First-principles data

Task: estimate the HSE06 result for O interstitial near the amorphous HfO2/amorphous InGa3Zn2O8 interface (2.5 Å from interface 1 inside amorphous HfO2, coordinated by 2 Hf + 1 O in the +2 charge state and by 3 Hf + 1 Zn in the -2 state) (remark: one site in one model; a metastable level; includes a wider rearrangement of the stack; the defect moves or rebonds away from this site; this method missed its lab check; includes rebonding).
Answer: E − E_V of amorphous InGa3Zn2O8 for the vertical -1 → -2 transition 3.93 eV, reorganization energy in the final charge state, q = -1 → -2 1.90 eV and mass-weighted displacement ΔQ between charge states -1 and -2 14.6 amu^½ Å